Computed values

When w-GaN:In with In at 33.3% of cation sites ((0001)-oriented film at -1% biaxial strain, single Ga$_{32}$In$_{16}$N$_{48}$ special quasirandom structure, monodomain) is calculated with r2SCAN+rVV10 (remark: this method missed its lab check), the piezoelectric charge constant d$_{33}$,f of a clamped film, perpendicular to the film plane is 2.45 pm/V.
When the gas-phase insertion MoOCl4 + SiH2 → MoO(SiH2Cl)Cl3 is calculated with CCSD(T)//ωB97X-D3(BJ) (remark: the same calculation in ωB97M-V missed its lab check on transition metals' reaction enthalpies; a species has a lower, rearranged form), the heat of reaction ΔH at 298 K is -289.6 kJ/mol.
We ran ωB97M-V/SMD//B3LYP-D4 with no outer waters on [Ir(OH)$_{4}$(H$_{2}$O)$_{2}$]− in water (octahedral, S = 0) and found that its HOMO energy level (E$_{HOMO}$) is -7.736 eV, its LUMO energy (may be a diffuse state) is 0.775 eV, its gas-to-solution transfer energy (continuum solvent model) is -380.1 kJ/mol and its dipole moment relative to the centre of mass is 6.21 D.
We ran PBE0-D3(BJ)//ωB97X-D3(BJ) on gaseous CrO2Cl (name: chlorodioxochromium) (remark: not checked against measurements) and found that its vertical detachment energy of the anion is 3.89 eV.
We ran ωB97M-V/SMD//B3LYP-D4 on the cleavage of the Ge–Si bond by NH$_{3}$ in water for the Ge(SiH$_{3}$)(OH)$_{2}$-SiH$_{3}$ cluster model of SiGe (with 3 extra water molecules treated explicitly, 1 mol L⁻¹ etchant, direct pathway involving no adduct) (remark: this method missed its lab check; ωB97M-V's barriers for Ge and SiGe are far above those from measured etch rates) and found that its gas-phase electronic contribution to ΔG‡ at 25 °C is 113.6 kJ/mol, its solvation contribution to the Gibbs free energy of activation (implicit solvent, 25 °C) is -25.8 kJ/mol, its zero-point energy contribution to the Gibbs free energy of activation at 25 °C is -3.0 kJ/mol, its thermal enthalpy contribution to the Gibbs free energy of activation at 25 °C is -3.8 kJ/mol and its activation entropy term −TΔS‡ at 25 °C is 59.9 kJ/mol.
When the gas-phase dissociative ionization e⁻ + AlMe2(nPr) → AlMe(nPr) + CH3⁺ + 2 e⁻ is calculated with B2GP-PLYP-D3(BJ)//ωB97X-D3(BJ) (remark: not checked against measurements), the 0 K thermochemical threshold energy is 13.24 eV.
When the model's 9 O atoms bonded to two In and one Ga in the amorphous InGaZnO4 in a stack of a-HfO$_{2}$/a-InGaZnO$_{4}$ stack is calculated with PBEsol on HSE06 geometries (remark: atoms' shifts narrowly missed their lab check; one small model of the interface), the average initial-state oxygen 1s core-level binding energy shift with respect to the mean line position within the amorphous InGaZnO$_{4}$ is -0.07 eV, the minimum O 1s binding-energy shift in the initial-state approximation, referenced to the mean line inside the amorphous InGaZnO$_{4}$ layer is -0.39 eV and the highest initial-state O 1s binding energy shift with respect to the average inside the a-InGaZnO$_{4}$ is 0.14 eV.
When the reaction GeH4(g) → GeH3* + H* (dissociative adsorption) at the two atoms of one dimer (bare Si and bare Si) on clean Si(001)-2×1 with a single C atom immediately beneath the site (periodic surface cell, 2.36 nm²) is calculated with transition-state theory on rev-vdW-DF2//r2SCAN+rVV10 (remark: r2SCAN+rVV10 missed its lab check on barriers; a barrierless path may exist), the log10 k$_{ads}$→TS (k in s⁻¹) at 800 °C is 10.6 and the log10 k$_{ads}$→TS (k in s⁻¹) at 1000 °C is 10.8.
We ran transition-state theory on rev-vdW-DF2//r2SCAN+rVV10 (no better than guessing on published processes) on the initial uptake of (ethylcyclopentadienyl)(pyrrolyl)ruthenium with no inhibitor on clean (0001) surface of ruthenium in comparison with amorphous Al$_{2}$O$_{3}$ bearing 7.2 OH per square nanometer (P$_{prec}$ = 10 Pa) (remark: this method missed its lab check on sticking probabilities; first steps on ideal surfaces, not a film's selectivity; one patch of a glass that a learned potential made; the limits are for a further step that takes 1 s or no time; the slab has a lower form; this approach missed its lab check on selectivity; uptake on Al2O3 is rough; uptake on Ru(0001) may be too high) and found that its log10 uptake-rate ratio, Ru(0001) over Al$_{2}$O$_{3}$, at 250 °C (lower bound) is 0.0 and its orders of magnitude by which uptake on Ru(0001) is faster than on Al$_{2}$O$_{3}$ at 250 °C, upper limit is 5.9.
We ran harmonic transition-state theory on RPBE//rev-vdW-DF2 on the elementary step RuF5* + B* → RuF4* + BF* on Ru(0001) (remark: further bonds break past the saddle) and found that its log10(k$_{f}$/s⁻¹) at 200 °C, per site at unit coverages is 5.5, its log10(k$_{f}$/s⁻¹) at 300 °C, per site at unit coverages is 6.7, its log10(k$_{f}$/s⁻¹) at 400 °C, per site at unit coverages is 7.6 and its log₁₀(k_−1/s⁻¹), reverse step, per site with θ = 1 for each reacting adsorbate, T = 300 °C is -9.6.
When the reaction Ru(tmm)(CO)3 → Ru(tmm)(CO)2* + CO (Ru(tmm)(CO)3 = tricarbonyl(trimethylenemethane)ruthenium) on TiN(111) capped with a complete F layer in place of the next N layer (simulation cell cross-section 0.93 nm²) is calculated with RPBE//r2SCAN+rVV10 (remark: not checked against measurements), the reaction energy including product desorption, relative to the separated reactants is 2.14 eV.
When Al(CH$_{3}$)ClI on the Al-terminated (110) surface of Al$_{3}$Ta is calculated with rev-vdW-DF2, the ΔZPE of adsorption is 0 eV, the net Bader charge of the adsorbate is -0.85 e, the Δφ on adsorption at 1.4 nm² per adsorbate is 0.34 eV and the highest-frequency harmonic mode of the adsorbate is 3002 cm-1.